Simulation summary

| Compound | Symmetry | Theory | Result |
|---|---|---|---|
| Mo2Ni3Pt4 | C2/m | r²SCAN | Mo–Ni nearest-neighbor distance 2.56 angstrom; Ni–Pt nearest-neighbor distance 2.58 angstrom; Pt–Pt nearest-neighbor distance 2.67 angstrom |
| CrMg2BaH8 | P-3m1 | r²SCAN | Cr–H nearest-neighbor distance 1.68 angstrom; Mg–H nearest-neighbor distance 1.91 angstrom; Ba–H nearest-neighbor distance 2.82 angstrom |
| Au2NbTa | Cmm2 | r²SCAN | Ta–Au nearest-neighbor distance 2.82 angstrom; Nb–Au nearest-neighbor distance 2.85 angstrom |
| Na3Sr2US6 | C2/m | r2SCAN+rVV10 | U–S nearest-neighbor distance 2.63 angstrom; Na–S nearest-neighbor distance 2.85 angstrom; Sr–S nearest-neighbor distance 2.94 angstrom |
| Au5MgCa | I-4m2 | r²SCAN | Mg–Au nearest-neighbor distance 2.68 angstrom; Au–Au nearest-neighbor distance 2.82 angstrom; Ca–Au nearest-neighbor distance 3.04 angstrom |
| Cs2Mg3GeAs4 | C222 | r2SCAN+rVV10 | Ge–As nearest-neighbor distance 2.51 angstrom; Mg–As nearest-neighbor distance 2.63 angstrom; Cs–As nearest-neighbor distance 3.74 angstrom |
| RbBa2OsO6 | P21/c | r²SCAN | Os–O nearest-neighbor distance 1.86 angstrom; Ba–O nearest-neighbor distance 2.61 angstrom; Rb–O nearest-neighbor distance 2.71 angstrom |
| InMnCuSe3 | Cm | r2SCAN+rVV10 | Cu–Se nearest-neighbor distance 2.39 angstrom; Mn–Se nearest-neighbor distance 2.50 angstrom; In–Se nearest-neighbor distance 2.57 angstrom |